First-principles data

PBEsol gives Be3La2As3P [Amm2] (remark: doubtful: it includes the strain energy of another functional's geometry) an energy of mixing from Be3La2P4 and Be3La2As4 in the P-6m2 structure of -2.861 meV/atom.